Computed values

interstitial H near the interface of SiO2 on 4H-SiC(1-100), 2.0 Å into the 4H-SiC from interface 1, bonded to 1 C + 1 Si at charge +1, bonded to 1 C at charge -1
functional: DFT (r2SCAN)
remark: one site in one model; shallow levels aren't counted
stable charge with the Fermi level at the VBM of 4H-SiC: 1 e
stable charge with the Fermi level at the CBM of 4H-SiC: -1 e